Si4GeC3 [#215] by LAK (remark: doubtful: it includes the strain energy of another functional's geometry) => formation energy referenced to the F-43m phases of SiC and SiGe 472.8 meV atom⁻¹
fcc elemental silver, +1.5% biaxial strain parallel to (111) by EAM (force field) => energy difference ΔE with respect to the unstrained lattice 4.382 meV atom⁻¹, ⟨σ∥⟩ (tension positive) 2.621 GPa
CsKScBiSe4 [#10] by DFT-r2SCAN (remark: without LO-TO splitting) => highest phonon wavenumber at q = 0 (without LO–TO splitting) 232 1/cm
Hf3RuN4 [#65] by DFT-r2SCAN => atomic volume 11.5 A^3/atom